## InGaO₂, two-dimensional (2D) nanosheet, bilayer, 180° twist, O on top of O
PBE+D3(BJ) results
remark: doubtful
valence band maximum below the vacuum level: 7.35 eV

## Cd₂AsI, two-dimensional (2D) nanosheet
HSE06@PBE results
valence band maximum below the vacuum level: 4.61 eV

## MoTe2, sheet, two layers, turned 180°, Te over Te
rev-vdW-DF2 results
valence band maximum below the vacuum level: 5.10 eV

## BiSbSeTe₂, two-dimensional (2D) nanosheet, bilayer, 180° twist, Te on top of Se
PBE+D3 results
remark: doubtful
valence band maximum below the vacuum level: 5.71 eV

## cadmium chloride, two-dimensional (2D) nanosheet
PBE+D3(BJ) results
valence band maximum below the vacuum level: 7.99 eV

## Ga₂SeS, two-dimensional (2D) nanosheet, bilayer, parallel stacking, S over Se
r2SCAN+rVV10 results
remark: doubtful
valence band maximum below the vacuum level: 5.85 eV

## HfSSe, two-dimensional (2D) nanosheet, bilayer, parallel stacking, S over Hf
PBE0@PBE results
remark: doubtful
valence band maximum below the vacuum level: 6.55 eV

## hafnium diselenide, two-dimensional (2D) nanosheet, bilayer, parallel stacking, Se over Hf
revTPSS results
valence band maximum below the vacuum level: 5.55 eV